First-principles data

AgCdSb (F-43m), (210) surface by r2SCAN+rVV10 => work function Φ 4.51 eV
BaSc2Bi2O (P4/mmm), (103) surface by r2SCAN+rVV10 => work function Φ 3.36 eV
orthorhombic Ti₈ON₃ (Cmmm), (310) face by DFT-r2SCAN => work function Φ 3.90 eV
hexagonal Lu₂NS (P6₃/mmc), (101̄0) face by DFT-r2SCAN => work function Φ 2.68 eV
Sc2Fe3Al (P63/mmc), (10-10) surface by DFT-r2SCAN => work function Φ 3.61 eV
orthorhombic NbW₅ (Cmmm), (131) face by r2SCAN+rVV10 => work function Φ 4.83 eV
ZrFe6Ge4 (R-3m), (01-12) surface by DFT-r2SCAN => work function Φ 4.65 eV
In5Bi3 (I4/mcm), (100) surface by r2SCAN+rVV10 => work function Φ 4.15 eV